{"formula": "RhZrSbSe5", "sg": "Pm", "xc": "r²SCAN+rVV10", "E_form [eV per atom]": -0.8}
{"formula": "P3N5", "sg": "Pna21", "xc": "r²SCAN", "E_form [eV per atom]": -0.4, "lab value": "P3N5 (phase not stated): formation enthalpy = -298 kJ/mol"}
{"formula": "CsRbCu4F12", "sg": "P21", "xc": "r²SCAN+rVV10", "E_form [eV per atom]": -2.2}
{"formula": "Sn4C", "sg": "P6/m", "xc": "r²SCAN", "E_form [eV per atom]": 0.1}
{"formula": "Sc2Mn5", "sg": "C2", "xc": "r²SCAN", "E_form [eV per atom]": -0.1}
{"formula": "brookite (titania)", "xc": "r²SCAN", "E_form [eV per atom]": -3.3, "lab value": "formation enthalpy = -941.8 kJ/mol (brookite, 298 K)"}
{"formula": "La3Rh4Zn4", "sg": "Immm", "xc": "r²SCAN", "E_form [eV per atom]": -0.6}
{"formula": "CaIr2O5", "sg": "Pnnm", "xc": "r²SCAN", "E_form [eV per atom]": -1.5}